According to r2SCAN+rVV10, Cu1 F1 O2 [C222$_1$, orthorhombic] has a nearest neighbours (O–O) of 1.30 Å, a nearest neighbours (Cu–O) of 1.86 Å and a nearest neighbours (Cu–F) of 1.89 Å.
At the r2SCAN level, Au1 Cu1 La1 Sn2 [P4/nmm, tetragonal] shows a nearest neighbours (Cu–Sn) of 2.52 Å, a nearest neighbours (Au–Sn) of 2.76 Å and a nearest neighbours (La–Sn) of 3.46 Å.
According to r2SCAN+rVV10, Ba1 Pa1 Rb1 Se4 [I4mm, tetragonal] has a nearest neighbours (Pa–Se) of 2.68 Å, a nearest neighbours (Ba–Se) of 3.22 Å and a nearest neighbours (Rb–Se) of 3.27 Å.
At the r2SCAN level, Ag4 As2 Sr1 [R$\bar{3}$m, rhombohedral] shows a nearest neighbours (Ag–As) of 2.69 Å and a nearest neighbours (Sr–As) of 3.24 Å.
According to r2SCAN+rVV10, C$_{13}$H$_{12}$N$_4$O$_2$S$_2$ [P$\bar{1}$, triclinic] has a nearest neighbours (C–H) of 1.08 Å, a nearest neighbours (C–N) of 1.30 Å, a nearest neighbours (C–O) of 1.34 Å, a nearest neighbours (C–C) of 1.38 Å and a nearest neighbours (C–S) of 1.73 Å.
According to r2SCAN, Mg1 O6 Pt2 Rh1 [Cmmm, orthorhombic] has a nearest neighbours (Rh–O) of 1.95 Å, a nearest neighbours (Pt–O) of 2.01 Å and a nearest neighbours (Mg–O) of 2.15 Å.
According to r2SCAN, Br2 Cu2 S1 [C2/m, monoclinic] has a nearest neighbours (S–S) of 2.02 Å, a nearest neighbours (Cu–S) of 2.17 Å and a nearest neighbours (Cu–Br) of 2.42 Å.
According to r2SCAN, Al6 Ga1 Hf2 [C2/m, monoclinic] has a nearest neighbours (Al–Al) of 2.65 Å and a nearest neighbours (Hf–Ga) of 2.73 Å.
At the r2SCAN level, Cu2 Sr1 Y1 [Amm2, orthorhombic] shows a nearest neighbours (Cu–Cu) of 2.51 Å, a nearest neighbours (Y–Cu) of 2.87 Å and a nearest neighbours (Sr–Cu) of 3.14 Å.
According to r2SCAN, Sc2 Sn1 Zn5 [Cmcm, orthorhombic] has a nearest neighbours (Zn–Zn) of 2.44 Å, a nearest neighbours (Zn–Sn) of 2.57 Å, a nearest neighbours (Sc–Zn) of 2.90 Å and a nearest neighbours (Sc–Sn) of 3.10 Å.
At the r2SCAN level, SrPtAuSn2 [P4/nmm] shows a nearest neighbours (Pt–Sn) of 2.63 Å, a nearest neighbours (Au–Sn) of 2.78 Å and a nearest neighbours (Sr–Sn) of 3.54 Å.
At the r2SCAN level, Eu2O2(CO3) [Cmcm] shows a nearest neighbours (C–O) of 1.28 Å and a nearest neighbours (Eu–O) of 2.30 Å.